{"formula": "monoclinic zirconium dioxide", "sg": "P2₁/c, #14", "case": "-0.8% biaxial strain in the (010) plane", "xc": "GGA-PBEsol", "remark": "doubtful", "effective mass of electrons [m0]": 1.27}